Simulation summary

Task: estimate the PBE+D3(BJ) result for a neutral Se-on-I antisite in SbSeI (Pnma) (24-atom cell, from the pure elements).
Answer: defect formation energy 1.67 eV

Q: What does revTPSS give for Ga substituting for Sn in beta-Sn3N4 (P63/m) (1 in 12) (remark: doubtful)?
A: The net spin magnetization integrated over the cell is 0.320 μ_B and the maximum site-projected spin moment is 0.221 μ_B.

Q: What does HSE give for the ZnPbSSe (11-20) surface (P3m1) (thickness t = 7.9 Å) (remark: doubtful: the cells may differ in a second way, such as a distortion that only some of them made, so their differences needn't come from the stated change)?
A: The calculated band gap is 2.24 eV.

Task: estimate the SCAN result for a (111) surface slab of Al (≈9-Å-thick layer).
Answer: calculated band gap 0.00 eV